Simulation summary

HSE06 run on γ-FeNaO2 finished: calculated band gap Eg = 4.5 eV
r²SCAN+rVV10 run on Ga2S6SiZn (P2, #3), no spin finished: V/N = 21 A^3/atom
r2SCAN run on Fe4Ge3Hf2Nb2Si4 (I4/mmm, #139) finished: magnetic moment per atom = 0.0 Bohr magnetons per atom
r2SCAN run on Be3C4Sc2Si (P-3m1, #164) finished: magnetic moment per atom = 0.0 Bohr magnetons per atom
r²SCAN+rVV10 run on BiInNb3 (R-3m, #166) finished: heat of formation = 0.1 eV atom⁻¹
r2SCAN run on N4Ti3Zr (Cmmm, #65) finished: shear elastic modulus = 183 GPa, modulus of elasticity in tension = 451 GPa
r²SCAN+rVV10 run on In2TeS5 (P-1) finished: crystallographic density Dx = 4.43 g cm⁻³, energy relative to competing phases = 29 meV/atom, cohesive energy (E_coh) = 3.35 eV atom⁻¹
r2SCAN run on Cd2Cu2O5 (C2/c, #15) finished: V/N = 13 A^3/atom
r²SCAN, harmonic run on rock-salt ThC (Fm-3m) finished: r2SCAN frequency of the lowest optical mode at Γ (negative values denote imaginary frequencies) = 114 cm⁻¹, highest Γ-point phonon frequency without LO-TO splitting (r2SCAN) = 114 cm⁻¹, lowest wavenumber of the cell-doubling phonons calculated with r2SCAN (negative if imaginary) = 82 cm⁻¹, r2SCAN most negative phonon frequency (0 if no imaginary modes) = 0 cm⁻¹, ω_max (r2SCAN) = 504 cm⁻¹, ⟨ωph⟩ (r2SCAN) = 202 cm⁻¹
r2SCAN run on K2CoO3 (Cmce), species: H2O finished: energy released on H2O uptake = 1.07 eV per molecule, H2O mass uptake (step 1) = 6.5 %
r²SCAN+U run on Ba3CrFe3O18W3 (P3, #143) finished: V/N = 13 A^3/atom
HSE06 run on half-Heusler LiCaAs (F-43m) finished: calculated smallest direct gap = 2.83 eV, calculated band gap including spin-orbit coupling = 2.37 eV, crystallographic density Dx = 2.75 g cm⁻³, energy relative to competing phases = 99 meV/atom
r2SCAN run on MgTi2Au (P4/mmm) finished: calculated band gap Eg = 0.0 eV
r2SCAN run on TiCrB2 (Pmc21) finished: magnetic moment per atom = 0.0 Bohr magnetons per atom
r²SCAN+U run on La3Cu3MnO7 (R3m) finished: maximum local magnetic moment = 3.97 μ_B, saturation magnetisation μ_0M_s = 0.00 T, energy gain of the FM state over the most stable alternative spin configuration = -20.5 meV per magnetic atom
r2SCAN run on S4SiV2 (Fd-3m, #227) finished: heat of formation = -1.0 eV atom⁻¹
r2SCAN run on Ca2CuMo (Pmc21, #26) finished: V/N = 28 A^3/atom
r2SCAN run on Ca5Hf3Ge6SiTeO28 (Pm) finished: crystallographic density Dx = 6.24 g cm⁻³, energy relative to competing phases = 39 meV/atom, cohesive energy (E_coh) = 5.79 eV atom⁻¹
r2SCAN run on BiLaSiV3 (Amm2, #38) finished: heat of formation = -0.6 eV atom⁻¹
r2SCAN run on NbC6 (R-3m) finished: B0 = 256 GPa
r2SCAN run on GaMn13Pd7 (C2, #5) (remark: the magnetic order is undecided) finished: magnetic moment per atom = 0.2 Bohr magnetons per atom
DD-r²SCANH with spin-orbit coupling run on BiNbO4 (P3, #143) finished: calculated band gap Eg = 4.8 eV [experimental value: BiNbO4 (phase not stated): band gap 2.6 eV]
r2SCAN run on La3MoO6 (C2/m, #12) finished: crystallographic density Dx = 6.03 g cm⁻³, energy relative to competing phases = 164 meV/atom, cohesive energy (E_coh) = 6.58 eV atom⁻¹
r²SCAN+DMFT at 600 K with a fixed double counting, paramagnetic run on Cr6HfTe (P4/mmm, #123), double counting: fixed, bands: r2scan, kelvin: 600 finished: band gap of the paramagnetic state from DMFT = 0.0 eV, m*/m_band (DMFT) = 1.50, DMFT Sommerfeld coefficient Cel/T per formula unit = 27.0 mJ/(mol K²), largest persistent on-site moment along one axis in the paramagnetic DMFT solution = 0.52 μ_B, maximum instantaneous local moment along a single axis (DMFT) = 2.16 μ_B
PBEsol run on As2Ni8V (Immm, #71) finished: B0 = 201 GPa
r2SCAN run on C3CaPd5 (P1, #1) finished: heat of formation = -0.2 eV atom⁻¹
r2SCAN run on AlCuMn2 (C2/m, #12) finished: shear elastic modulus = 59 GPa, modulus of elasticity in tension = 150 GPa
r2SCAN run on HfMnZn2 (Pmn21, #31) finished: maximum local magnetic moment = 3.98 μ_B, saturation magnetisation μ_0M_s = 0.52 T, abs(P(EF)) = 14 %, energy gain of the FM state over the most stable alternative spin configuration = 17 meV per magnetic atom
r²SCAN+U run on AlRuO4 (I41md) finished: crystallographic density Dx = 5.42 g cm⁻³, energy relative to competing phases = 7 meV/atom
r²SCAN+U run on Na2Cu2F7 (Imma) finished: maximum local magnetic moment = 1.18 μ_B, saturation magnetisation μ_0M_s = 0.00 T, energy gain of the FM state over the most stable alternative spin configuration = -51 meV per magnetic atom
r²SCAN+U+rVV10 run on Bi2Co2O5 (I4/mmm, #139) finished: maximum local magnetic moment = 2.39 μ_B, saturation magnetisation μ_0M_s = 0.00 T, energy gain of the FM state over the most stable alternative spin configuration = -59 meV per magnetic atom
r2SCAN run on kesterite Ag2S4SiZn finished: magnetic moment per atom = 0.0 Bohr magnetons per atom